| Crystal | Symmetry | Case | Method | Result |
|---|---|---|---|---|
| B2 MgPd | - | +2% uniaxial strain along [001] | DFT-PBEsol | lowest Γ-point phonon frequency excluding acoustic modes (imaginary reported as negative) 249.2 cm-1 |
| Sc₃AlN₄ | #123 | - | DFT (r2SCAN) | lowest Γ-point phonon frequency excluding acoustic modes (imaginary reported as negative) -89.32 cm-1 |
| MgSiO₃ | #8 | - | MACE-MPA-0 (machine-learned potential) | lowest Γ-point phonon frequency excluding acoustic modes (imaginary reported as negative) 82.10 cm-1 |
| ScTaO₄ | #115 | - | r2SCAN+D3(BJ) | lowest Γ-point phonon frequency excluding acoustic modes (imaginary reported as negative) -135.3 cm-1 |
| LaV₂BiO₆ | #155 | - | PET-OMat-S (machine-learned potential) | lowest Γ-point phonon frequency excluding acoustic modes (imaginary reported as negative) -107.7 cm-1 |
| TaNbTe8 | P422 | - | DFT-PBE | lowest Γ-point phonon frequency excluding acoustic modes (imaginary reported as negative) 52.64 cm-1 |
| ScIrSi₃ | #107 | - | MACE-MPA-0 (machine-learned potential) | lowest Γ-point phonon frequency excluding acoustic modes (imaginary reported as negative) 91.35 cm-1 |
| trigonal Te | P3221 | +1.2% uniaxial strain along [0001] | PET-MAD-S 1.6 (machine-learned potential) | lowest Γ-point phonon frequency excluding acoustic modes (imaginary reported as negative) 82.85 cm-1 |
| zinc-blende GaAs | F-43m | +3% uniaxial strain along [110] | DFT (LDA) | lowest Γ-point phonon frequency excluding acoustic modes (imaginary reported as negative) 262.2 cm-1 |
| Sn₂GeSi | #115 | -1.5% biaxial strain in the (001) plane | GFN1-xTB (tight binding) | lowest Γ-point phonon frequency excluding acoustic modes (imaginary reported as negative) 15.58 cm-1 |
| Pb₂ZrTiO₆ | #25 | - | DFT-PBE | lowest Γ-point phonon frequency excluding acoustic modes (imaginary reported as negative) 45.03 cm-1 |
| InAlN2 | Cm | - | DFT-PBEsol | lowest Γ-point phonon frequency excluding acoustic modes (imaginary reported as negative) 92.86 cm-1 |
| Li₂SnMoO₆ | #146 | - | DFT-PBE | lowest Γ-point phonon frequency excluding acoustic modes (imaginary reported as negative) 149.7 cm-1; mean electronic dielectric constant ε∞ 5.830; static refractive index n(0) averaged over directions 2.414; birefringence Δn (ne − no) 0.068 |
| Sr₃O₂S | #164 | - | MACE-MPA-0 (machine-learned potential) | lowest Γ-point phonon frequency excluding acoustic modes (imaginary reported as negative) 75.43 cm-1 |
| InBi | #59 | -3% biaxial strain in the (001) plane, other dimensions held | PET-OMAD-S (machine-learned potential) | lowest Γ-point phonon frequency excluding acoustic modes (imaginary reported as negative) 16.20 cm-1 |
| CuNbO₃ | #9 | - | MACE-MPA-0+D3(BJ) (machine-learned potential) | lowest Γ-point phonon frequency excluding acoustic modes (imaginary reported as negative) 58.77 cm-1 |